{"formula": "Rb atom inserted into amorphous SiO2", "case": "charge state q = +1, electron chemical potential at midgap, average over the cells' most stable sites", "xc": "r²SCAN+rVV10 on r²SCAN geometries", "remark": "not checked against measurements; a learned potential made the glass", "dissolution energy relative to bulk Rb [eV]": -2.75, "dissolution energy with respect to a free Rb atom [eV]": -3.58}